DFT results

formula & space group & system & method & vacuum work function [eV] \\
\hline
intermetallic LaPd2Ga2 & P4/nmm, no. 129 & (103) surface & DFT-r2SCAN & 3.83 \\